Simulation summary

Calculations on an In atom (bonded to 6 O at 2.08 to 2.56 Å) in low-density a-InGaZnO4 (ρ = 5.53 g/cm³) (non-defective cell, melt-quench realization 5) with r2SCAN with semicore states (remark: such values missed their lab check, which had only other elements; a learned potential made the glass) yield a quadrupole coupling C_Q of ¹¹⁵In of -311 MHz.